First-principles data

hybrid DFT (HSE06) gives a neutral Cu-on-Al antisite (10-fold site) in YbCu4Al8 in Immm (26-atom cell) an electronic DOS in a window of about ±0.4 eV centered on the Fermi energy of 0.198 states/eV per atom.

DFT (r2SCAN) predicts that a nitrogen dopant on a boron site in B3Ru7 in P6_3mc (substitution level 1/12) has an electronic DOS in a window of about ±0.4 eV centered on the Fermi energy of 0.819 states/eV per atom.

hybrid DFT (HSE06) predicts that LaN3TaZr in P2_1/m has an electronic DOS in a window of about ±0.4 eV centered on the Fermi energy of 0.236 states/eV per atom.

hybrid DFT (HSE06) predicts that neutral interstitial carbon in ordered Ge0.5Si3.5C in R3m (calculated in a cell of 30 atoms) has an electronic DOS in a window of about ±0.4 eV centered on the Fermi energy of 0.058 states/eV per atom.

r²SCAN+SOC gives Au substituting for Rh (next to 4 Ni and 8 Rh) in Rh3Ni2 in I4/mmm (1 in 15) an electronic DOS in a window of about ±0.4 eV centered on the Fermi energy of 1.588 states/eV per atom.

OFR2 predicts that a neutral vacant titanium site in PtSi2Ti2 in P4/mbm (calculated in a cell of 30 atoms) has an electronic DOS in a window of about ±0.4 eV centered on the Fermi energy of 0.565 states/eV per atom.

optPBE-vdW gives a phosphorus dopant on a tellurium site (4-fold site) in BTe4Zr4 in C2/m (substitution level 1/12) an electronic DOS in a window of about ±0.4 eV centered on the Fermi energy of 0.396 states/eV per atom.

mBEEF predicts that a neutral Ta vacancy (next to 7 Ta and 7 W) in Ta7W5 in Cmmm (24-atom cell) has an electronic DOS in a window of about ±0.4 eV centered on the Fermi energy of 0.857 states/eV per atom.

DFT (r2SCAN) gives F substituting for N (next to 4 Hf, 1 Nb and 1 Zr) in HfZr3NbN5 in I4mm (1 in 25) an electronic DOS in a window of about ±0.4 eV centered on the Fermi energy of 0.296 states/eV per atom.

DFT-PBEsol predicts that a bismuth dopant on a tellurium site (next to 3 Ir) in Ir2RhTe6 in C2/m (2.78% Bi doping) has an electronic DOS in a window of about ±0.4 eV centered on the Fermi energy of 0.302 states/eV per atom.

DFT (r2SCAN) gives a silver dopant on a palladium site in Co3Ni6Pd in P2_1/m (substitution level 1/4) an electronic DOS in a window of about ±0.4 eV centered on the Fermi energy of 0.957 states/eV per atom, a spin polarisation in the vicinity of the Fermi level of -70.69 %, a cell spin magnetic moment of 40.46 μB and a highest spin moment of any atom of 2.037 μB.

DFT-PBEsol gives Ge2HfNbPt2 in Pmn2_1 an electronic DOS in a window of about ±0.4 eV centered on the Fermi energy of 0.476 states/eV per atom and an enthalpy of mixing ΔH_mix from the Pnma end members HfPtGe and NbPtGe of 1.955 meV/atom.